compound  space group  case  method  remark  result
2H-molybdenum diselenide  P6_3/mmc, hexagonal  O(Se)  r2SCAN+rVV10 with HSE06 band edges  -  only stable charge state 0.00 e
Langmuir–Hinshelwood step cyclo[C(C)CHCHCHCH](a) + O(a) → cyclo[C(C)CCHCHCH](a) + OH(a) over Ir(111)  -  -  rev-vdW-DF2  -  transition-state C–H bond length for the bond being broken 1.34 Å; d_TS(H-O), forming bond 1.28 Å; imaginary frequency of the transition state (magnitude, rigid slab) 1273 1/cm; q_ads(TS), net Bader charge -1.00 e; ZPE(TS) − ZPE(reactant state) -0.14 eV
amorphous In-Ga-Zn oxide (In:Ga:Zn = 2:2:1)  -  Ga atom (bonded to 4 O at 1.80 to 1.84 Å), defect-free, quenched sample 4  r2SCAN  such values missed their lab check; a learned potential made the glass  C_Q (e²qQ/h) of ⁷¹Ga 13.5 MHz; electric field gradient asymmetry parameter 0.51
alpha-quartz silica  -  Ir(Si), M_tot = 2 μ_B at q = +1, M_tot = 3 μ_B at q = 0, metastable state at q = +1  HISS  this method missed its lab check  donor level (+1/0) above E_v 2.10 eV; donor level (+1/0) below E_c 6.87 eV
β-Ga2O3(010), hydroxylated, terminal OH 5.8 nm⁻², bridging OH 5.8 nm⁻²  -  reaction O-H* + MoO2Cl2 → O-MoO2Cl* + HCl (first ligand exchange), 1.37 nm² simulation cell  rev-vdW-DF2//r2SCAN+rVV10  not checked against measurements  adsorption energy before reaction (negative if bound) -1.31 eV; overall reaction energy, from separated reactants to separated products -0.73 eV; ΔE_rxn from the separated reactants to the separated products, at the most favourable site found -0.89 eV; E(adsorbed products) − E(separated reactants), before desorption -1.04 eV; desorption energy E_des (gaseous product) 0.31 eV
*HCO → *CH + *O on Rh(111) predosed with carbon to 4.0 atoms nm⁻²  -  periodic surface cell of 1.01 square nanometres  rev-vdW-DF2  the layer rearranges into a higher form than its reference, and a lower one may exist  transition-state C–O bond length for the bond being broken 1.86 Å; imaginary frequency of the transition state (magnitude, rigid slab) 505 1/cm; q_ads(TS), net Bader charge -0.71 e; ZPE(TS) − ZPE(reactant state) -0.06 eV
gas-phase oxygen transfer Ir(C2H4)Cp + N2O → IrO(C2H4)Cp + N2  -  -  transition-state theory with Eckart tunneling on PW6B95-D3(BJ)//ωB97X-D3(BJ)  the same calculation in ωB97M-V missed its lab check on rates; spin-contaminated  log₁₀[k_∞(100 °C)/(cm³ molec⁻¹ s⁻¹)] -18.3; log₁₀[k_∞(200 °C)/(cm³ molec⁻¹ s⁻¹)] -17.4; log₁₀[k_∞(300 °C)/(cm³ molec⁻¹ s⁻¹)] -16.8; log₁₀[k_∞(400 °C)/(cm³ molec⁻¹ s⁻¹)] -16.3
sellaite (magnesium fluoride)  -  Si(F)  r2SCAN with HSE06 band edges  the host's gap may be too narrow  donor level (+1/0) above E_v 7.07 eV; donor level (+1/0) below E_c 2.40 eV; acceptor level (0/−1) above E_v 7.73 eV; acceptor level (0/−1) below E_c 1.74 eV; double acceptor level (−1/−2) above E_v 8.37 eV; double acceptor level (−1/−2) below E_c 1.10 eV
gas-phase reaction AlH2F → AlHF + H  -  -  RPBE//PBE0-D3(BJ)  not checked against measurements  ΔH_r(T = 298 K) 322.2 kJ/mol
bare Cu(111) surface  -  O atom (in ClMoO2; bonded to Mo, and to Cu of the surface; one of 2 alike) of the adsorbed product of the step MoO2Cl2 → MoO2Cl* + Cl*, adsorbate coverage of 1.14 per nm²  RPBE ΔSCF on r2SCAN+rVV10 geometries  not checked against measurements; the product may have lower forms  BE(O 1s) + Φ(adsorbate-free surface) − BE(O 1s, O bonded to Mo in MoO2Cl2 gas) -3.55 eV
2-atom magnesium cluster on the (111) surface of silicon, each top Si atom capped by one H  -  lowest-energy flat-lying configuration  r2SCAN+rVV10  -  shortest Mg-Mg distance in the cluster 3.34 Å; shortest distance to a surface H atom 2.95 Å; net Bader charge of the cluster 0.25 e; sum of the Hirshfeld spin moments of the cluster atoms 0.0 μ_B; metal–support adhesion energy of the whole cluster, with the free cluster held in its adsorbed shape (positive if bound) 0.30 eV
4-layer stack of InSe in AbbA BccB AbbA BaaB stacking  -  site order: bottom to top, uppercase = anion  LDA  not checked against measurements  unit-cell parameter frozen at the single-layer value 3.951 Å; change in electrostatic potential from the bottom vacuum to the top vacuum -3.5 mV; P_2D (out of plane, positive upward) -0.031 pC/m